DFT results

(111)-oriented polar orthorhombic Hf0.5Zr0.5O2 (space group Pca2_1) between short-circuited (0001)-oriented ruthenium electrodes, 6 cation planes thick, ordered alloy, hcp Ru strained to fit the film, abrupt single-domain model, polarization counted from cubic fluorite, with Al in place of all the outermost cations and 1/2 O removed for each outermost cation at its top interface, polarized toward the top interface | r2SCAN+rVV10 (remark: the same calculation in HSE06 missed its lab check) | EC − EF at the interface that the polarisation points away from: 1.80 eV | electron injection barrier at the electrode to which the polarization points: 1.81 eV | hole Schottky barrier height with polarization pointing away from the interface: 2.82 eV | depth of the valence-band maximum below the electrode Fermi level (P toward the interface): 2.81 eV
a shorted capacitor of polar (Pca21) Hf0.5Zr0.5O2 (111) between Ag(111) electrodes, 6 cation planes thick, ordered alloy, fcc Ag strained to fit the film, abrupt single-domain model, polarization counted from cubic fluorite | PBEsol with a finer k-mesh on r2SCAN+rVV10 geometries (remark: the same calculation in HSE06 missed its lab check; the electrode is strained by up to 6.6%; an electrode reconstructed) | EC − EF at the interface that the polarisation points away from: 1.47 eV | electron injection barrier at the electrode to which the polarization points: 0.83 eV | hole Schottky barrier height with polarization pointing away from the interface: 2.55 eV | depth of the valence-band maximum below the electrode Fermi level (P toward the interface): 3.19 eV